* Cd adatom on a free-standing 1T-HfS$_2$ monolayer containing a single top-layer S vacancy: r2SCAN+rVV10 (remark: this method missed its lab check) depth of the deepest binding site below the free-atom energy (positive if bound) 1.22 eV, energy at the penetration transition state, referenced to the free atom 2.37 eV, ΔE at the most stable site vs. bulk Cd 0.11 eV, E$_f$ of the penetration transition state (μ_Cd = bulk Cd) 3.70 eV, energy of the most strongly bound site measured from the adatom state on the pristine sheet -0.98 eV, energy difference between the penetration transition state and an adatom on the pristine sheet, positive if the transition state is higher 2.61 eV